First-principles data

Σ3 (112)[1-10] symmetric tilt grain boundary in bcc W / DFT (r2SCAN) / radius of the largest interstitial hole, to the nearest nucleus: 1.97 Å